Computed values

Crystal, Space group, System, Functional, Remark, Result
MgCdSe₂O₈, C2/m, -, PBE+D3, doubtful: it includes the strain energy of another functional's geometry, "energy of mixing ΔE_mix (reference states: MgSeO₄ and CdSeO₄, both in space group Cmcm) -4.537 meV/atom"
fluorite-type CoSi₂, -, "Au substituting for Co (AuCo), 1 in 8", rSCAN, -, density of states within about 0.4 eV of the Fermi energy 0.256 states/eV per atom